DFT results

compound  space group  system  theory  remark  result
Ta2NiSe4  P-3m1  scheme: MBD-FI, parts: layers  HSE06+TS (on r²SCAN+rVV10's structures)  -  exfoliation energy in HSE06+TS 36.6 meV/Å²
Y16TiRh15  Fm-3m  -  r²SCAN  -  density 7.76 g/cm³; energy above competing phases 46 meV/atom; cohesive energy 5.55 eV/atom; states at Fermi level 0.52 per eV per atom
Pd4PbGeAs2  Pm  -  r²SCAN+rVV10  -  bulk modulus 113 GPa
Ag2HgSnSeS3 (110)  Cm  -  r²SCAN  -  surface energy 0.30 J/m²
CuGa15Bi8P8  C2  -  r²SCAN+rVV10  -  formation energy -0.16 eV per atom
As2Te2Se  R-3m  interstitial H  the study of a defect (r²SCAN+rVV10, against HSE06's band edges)  -  defect's formation energy in mid-gap, under the growth that favours it 1.53 eV
Ba3Ti2O7  Fmm2  -  HSE06  -  volume 14.3 Å³ per atom
NdCoSi2 (150)  Cmcm  no spin  r²SCAN  -  work function 3.85 eV
HgZn2Te3  Cc  -  HSE06  -  volume 30.9 Å³ per atom
Ti4CO  Imma  -  r²SCAN  the magnetic order is undecided  largest atomic moment 0.12 μB; magnetisation 0.12 T; size of the spin polarisation at Fermi level 2 %; lead of parallel spins over the best other order 3 meV per magnetic atom
LiWMoO3(PO4)2  Cm  -  r²SCAN+U  -  magnetic moment 0.00 μB per atom
NaMg4(AsO4)3  I-42d  -  r²SCAN+rVV10  -  bulk modulus 125 GPa
DyMg2Ru (010)  Pnma  -  the study of adsorption in HSE06+D4 (starting from r²SCAN's structures)  -  adsorption energy of H by HSE06+D4 -1.03 eV; adsorption energy of N by HSE06+D4 -1.01 eV; adsorption energy of H less that of N by HSE06+D4 -0.02 eV
pyrochlore Bi2Os2O7  -  -  r²SCAN  -  shear modulus 83 GPa; Young's modulus 219 GPa
PtAg6 (10-11)  R-3m  -  r²SCAN  -  surface energy 1.12 J/m²
Zr2Pd (211)  Fd-3m  -  r²SCAN+rVV10  -  surface energy 2.06 J/m²